Simulation summary

diffused Si junction (initial layer: 30 nm, As 5×10²⁰/cm³, substrate doping: In 6×10¹⁷/cm³, anneal: 0.002 s at 1250 °C, interstitial density ×5) / VASP (LDA) / dopant drive-in: 3.09 nm / R<sub>sh</sub>: 177 Ω/sq / dopant profile abruptness at the junction: 0.442 nm/decade / electrically active impurity concentration at the surface: 27.9 10¹⁹ cm⁻³
Si (top layer: 20 nm, P 4×10²⁰ cm⁻³, substrate: In 1×10¹⁸ cm⁻³, anneal: 0.008 s at 1200 °C) / VASP (LDA) / dopant drive-in: 8.21 nm / R<sub>sh</sub>: 230 Ω/sq / dopant profile abruptness at the junction: 1.07 nm/decade / electrically active impurity concentration at the surface: 33.3 10¹⁹ cm⁻³
Si (top layer: 35 nm, P 6×10²⁰ cm⁻³, substrate: B 4×10¹⁸ cm⁻³, anneal: 0.001 s at 1220 °C) / VASP (r2SCAN) with the Fermi model / dopant drive-in: 5.47 nm / R<sub>sh</sub>: 141 Ω/sq / dopant profile abruptness at the junction: 0.728 nm/decade / electrically active impurity concentration at the surface: 30.6 10¹⁹ cm⁻³
20-nm-thick silicon film containing 1×10²¹ arsenic atoms/cm³ on a wafer with 1×10¹⁷ boron atoms/cm³ after heat treatment at 1250 °C for 0.02 seconds / VASP (r2SCAN) with the Fermi model / dopant drive-in: 11.4 nm / R<sub>sh</sub>: 264 Ω/sq / dopant profile abruptness at the junction: 1.14 nm/decade / electrically active impurity concentration at the surface: 19.3 10¹⁹ cm⁻³